V3Ag2S6Se (space group P31m)
functional: DFT (LDA)
DOS near EF (about ±0.4 eV): 0.485 states/eV per atom

V3Ta2Hf2C7 (space group R3m), N atom occupying a C lattice site (N_C) (site 5 of 7), N doping level: 14.3%
functional: DFT-r2SCAN
DOS near EF (about ±0.4 eV): 0.363 states/eV per atom